DFT results

MoNbAl4 in #3, P = 5 GPa
functional: CHGNet 0.3.0 (machine-learned potential)
mean atomic volume: 15.2 A^3/atom

kagome LuMn6Sn6 in P6/mmm, +2% biaxial strain in the (0001) plane
functional: r2SCAN
magnetic moment: 1.45 μ_B/atom